1. Cu(111) (clean surface), reaction [C5H4N]* + HfCp(NMe2)3 → NMe2* + [C5H4N]Hf(C5H5)(NMe2)2* (HfCp(NMe2)3 = (cyclopentadienyl)tris(dimethylamido)hafnium) at a full inhibitor layer of pyridine (bound by pyridine → C5H4N* + ½ H2; 4.7 per nm²), 1.48 nm² cell, gas at 10 Pa: transition-state theory on r2SCAN+rVV10 (remark: not checked against measurements; from a constrained structure, not a true saddle; with estimated vibrations) base-10 logarithm of the Arrhenius A factor for reaction from the adsorbed precursor state in s⁻¹ at 250 °C 12.7, log10 of the rate constant from the adsorbed state in s⁻¹ at 250 °C -42.8
2. a-Al2O3 slab with 7.2 surface OH per nm², reaction MoCl5 → MoCl5* (between the inhibitors) at a full inhibitor layer of bis(dimethylamino)dimethylsilane (bound by SiMe2(NMe2)2 + H* → SiC4H12N* + C2H7N; 1.8 per nm²), 1.11 nm² cell, gas at 10 Pa: transition-state theory on r2SCAN+rVV10 (remark: not checked against measurements; from a constrained structure, not a true saddle; one patch of a glass that a learned potential made; the slab has a lower form; the top may be a constrained point on the way into the layer; with estimated vibrations) base-10 logarithm of the Arrhenius A factor for reaction from the adsorbed precursor state in s⁻¹ at 400 °C 12.2, log10 of the rate constant from the adsorbed state in s⁻¹ at 400 °C 10.7